Experiment gives CoGa2O4 (Fd-3m) a refractive index of 1.999 (spinel, single crystal, at 600 nm, ellipsometry). When CoGa2O4 (space group Fd-3m) (gap: HSE06, wavelength: 589, thickness: 500) is calculated with an independent-particle absorption spectrum (r2SCAN, shifted to HSE06's gap), the calculated absorption onset relative to the band gap is 0.49 eV, the index of refraction at 589 nm is 1.93 and the birefringence Δn at 589 nm is 0.000.